DFT results

WC gives Mg2 Pd1 Pt1 in Fm-3m, #225 a heat of formation of -0.78 eV per atom.